We ran r²SCAN+rVV10 on one triplet O2 molecule in amorphous CaMgSi2O6 (remark: not checked against measurements; a learned potential made the glass; the search can miss sites where the gas takes an electron or reacts; in some cells a lower path may be missing, or what the saddle joins is unconfirmed, or one of the path's saddles is unconfirmed, so the barrier may be too low, or the top is approximate, as no saddle converged) and found that its barrier to permeation (highest point of the easiest path through the glass, relative to the free gas, median over 5 cells) is 1.51 eV, its barrier to permeation with zero-point energy (highest point of the easiest path through the glass, relative to the free gas, median over 5 cells) is 1.55 eV, its barrier to diffusion (highest point of the easiest path through the glass, relative to the lowest site, median over 5 cells) is 1.58 eV and its barrier to diffusion with zero-point energy (highest point of the easiest path through the glass, relative to the lowest site, median over 5 cells) is 1.60 eV.